{"formula": "trigonal Zn6SeS2Te3", "sg": "P31m", "xc": "Stillinger-Weber (force field)", "modulus of rigidity (Hill average) [GPa]": 35.25, "E_Hill [GPa]": 93.47, "C11 [GPa]": 158.9, "C12 [GPa]": 78.96, "C13 [GPa]": 55.27, "C33 [GPa]": 121.9}
{"formula": "orthorhombic Mo3CB2", "sg": "Amm2", "xc": "PET-OMAD-S (machine-learned potential)", "modulus of rigidity (Hill average) [GPa]": 127.1, "E_Hill [GPa]": 331.2, "ν (Hill average)": 0.303, "aggregate compressional wave velocity VP [km s⁻¹]": 7.380, "aggregate shear-wave velocity VS [km s⁻¹]": 3.923, "θD from the mean sound velocity [K]": 590.9}